DFT results

r2SCAN+D3(BJ)-ATM predicts that the (11-20) surface plane of YZnAsO (R-3m, #166) (9.8 Å film) has a surface energy of 1.0 J/m².
r2SCAN meta-GGA gives Sb replacing P (site 3 of 3) in ordered Ga0.6Al0.4P (C2, #5) (1 in 15) a lattice constant a of 12.31 Å, a lattice constant b of 5.506 Å, a lattice constant c of 8.705 Å, a mean distance from the doped site to its 4 nearest neighbours of 2.575 Å and a change in volume per atom of 2.388 %.
r2SCAN meta-GGA gives a slab cut parallel to the (110) plane of TaNiAl2 (about 8 Å thick (on the ordered crystal's own axes)) a work function of 4.4 eV.
HSE06 hybrid DFT gives a neutral Pd vacancy in Y2Pd2Al (P4/mbm) (30-atom cell) a density of states within about 0.4 eV of the Fermi level of 0.498 states/eV per atom.
GGA-PBEsol predicts that the (110) surface plane of TaFe (Pm-3m, #221) (4.3 Å film) has a mean distance to the nearest neighbour of 2.421 Å, a distance between the film's outermost nuclei of 2.125 Å and a shortest distance between two atoms of 2.421 Å.
r2SCAN meta-GGA predicts that the (11-20) surface plane of SrBiO3 (R-3, #148) (9.1 Å film) has an ionization potential of 5.4 eV.
r2SCAN meta-GGA predicts that Sc2Hf5ZrN8 (I4/mmm, #139) has a volume of 12 Å³ per atom.
HSE06+D3 gives a two-dimensional structure of ordered Hf0.25Zr0.75Se2 (R-3m, #166) (2 layers) a calculated smallest direct gap of 1.060 eV and a hole mass (harmonic mean over directions) of 0.196 m_e.
GGA-PBEsol gives a neutral Br vacancy (site 2 of 2) in Rb4AuBr3 (Cmmm) (32-atom cell) a net spin moment of the cell of 1 μB and a largest spin moment on one atom of 0.020 μB.
MACE-MPA-0 (machine-learned potential) predicts that a sheet of MnCo2Se6 (C2/m) (1 layer) (remark: doubtful: it includes the strain energy of another functional's geometry) has an energy of formation of -0.3 eV per atom.
vdW-DF3-opt2 predicts that Ni4CuSe8 (F-43m, #216) has a density of states within about 0.4 eV of the Fermi level of 0.616 states/eV per atom.
HSE06 hybrid DFT predicts that La substituting for Sc in Sc2PBi (R-3m) (1 in 14) has a substitution energy of 0.0 eV.
M06-SX gives KFeCl3 (C2/m, #12) a net moment of 0.8 μB per atom.
WC gives the (10-10) surface plane of Sc3Pt2Sn3 (P-62m, #189) (6.4 Å film) (remark: doubtful: it includes the strain energy of another functional's geometry) a surface energy of 1.6 J/m².
HSE06 hybrid DFT predicts that the (110) surface plane of ordered Zr2.5Ti0.5Zn2 (P4/mmm, #123) (6.9 Å film) (remark: doubtful: it includes the strain energy of another functional's geometry) has a surface energy of 1.8 J/m².
HSE06 hybrid DFT gives the (010) surface of CdSnO3 (P21/m) (9.8 Å film) a surface energy of 1.1 J/m².
HSE06 hybrid DFT predicts that the (001) surface of CaMgGe (Pnma) (4.1 Å film) has a calculated smallest direct gap of 0.669 eV.
HSE06 hybrid DFT gives the (10-10) surface plane of TaCrAlC (P63mc, #186) (5.1 Å film) a calculated band gap of 0.0 eV.
HSE03 gives the (100) surface plane of NiAl2 (I4/mmm, #139) (6.0 Å film) a calculated band gap of 0.0 eV.
GGA-PBEsol predicts that a neutral Rh-on-Si antisite in Sr2RuRhSi2 (P-4m2, #115) (24-atom cell) has a mean outward shift of the defect site's first shell of neighbours of -0.029 Å and a largest shift of a host atom of 0.090 Å.
SOGGA gives a slab cut parallel to the (010) plane of VNi2Ge (about 8 Å thick (on the ordered crystal's own axes), with Co for the outermost Ni) a work function of 4.6 eV.
r2SCAN meta-GGA predicts that Cs2MgCrH6 (P-3m1, #164) has an elastic constant C44 of 6.72 GPa, a largest spin moment on one atom of 1.590 μB, a Poisson's ratio (Hill average) of 0.256, a longitudinal speed of sound in a polycrystal of 3.310 km/s, a transverse speed of sound in a polycrystal of 1.896 km/s and an elastic Debye temperature of 241.2 K.
HSE06 hybrid DFT gives the (010) surface plane of In3SbS6 (P21/m, #11) (5.8 Å film) a calculated smallest direct gap of 1.555 eV.
PBEsol+SOC predicts that CeTiGe (P4/nmm, #129) has a density of states within about 0.2 eV of the Fermi level of 2.580 states/eV per atom, a largest spin moment on one atom of 0.214 μB and a largest orbital moment on one atom, in size of 0.137 μB.
MACE-MPA-0 (machine-learned potential) predicts that Hf7TiTa4Fe4 (C2/m, #12) has a bulk modulus of 143 GPa.
GGA-PBEsol gives a (101) film of BaCo2N2 (about 8 Å thick (on the ordered crystal's own axes)) a lattice constant a of 6.003 Å, a lattice constant b of 10.73 Å, a mean distance to the nearest neighbour of 1.975 Å and a height between the outermost atoms of 5.762 Å.
GGA-PBEsol gives In5PAs4 (I4/mmm) a volume of 22 Å³ per atom.
r2SCAN+rVV10 predicts that Ni replacing Ru (site 1 of 4) in ordered Ta0.75Nb0.25Ru (P4/mmm, #123) (6.25% Ni) has a density of states within about 0.4 eV of the Fermi level of 0.770 states/eV per atom.
HISS gives the (100) surface plane of IrCo (Pnma, #62) (9.1 Å film) (remark: doubtful: it includes the strain energy of another functional's geometry) a surface energy of 1.4 J/m².
SevenNet-0 (machine-learned potential) predicts that V3FeMn2Ge2N2 (Fmm2) has a highest zone-centre vibration of the computed cell of 576.2 cm⁻¹.
LAK gives RuRhPtAl3 (Amm2) a density of states within about 0.4 eV of the Fermi level of 0.202 states/eV per atom.
HSE06 hybrid DFT gives the (100) surface of Ca6GaAl (I4/mmm) (10.5 Å film) a density of states within about 0.2 eV of the Fermi level of 0.608 states/eV per atom.